## SnSrTeSe (Pmm2)
r2SCAN+rVV10 shifted to the HSE06 gap results
n (E ∥ a, λ = 589 nm): 3.23
refractive index along the b axis at 589 nm: 2.95
refractive index n in the crystallographic c direction at λ = 589 nm: 2.97

## Cu2C5NH4SBr (Pc)
r2SCAN shifted to the HSE06 gap results
real part of the refractive index at 589 nm with the electric field 32° off the a axis: 1.98
index of refraction at 589 nm for light polarized 28° from the c-axis: 2.15
refractive index along the b axis at 589 nm: 2.38

## Ta2SrLi2O7 (Cmcm)
r2SCAN shifted to the HSE06 gap results
n (E ∥ a, λ = 589 nm): 2.07
refractive index along the b axis at 589 nm: 2.04
refractive index n in the crystallographic c direction at λ = 589 nm: 2.04

## PtLi2I6 (R-3)
r2SCAN+rVV10 shifted to the HSE06 gap results
ordinary-ray index of refraction at a wavelength of 589 nm: 3.69
refractive index n in the crystallographic c direction at λ = 589 nm: 3.78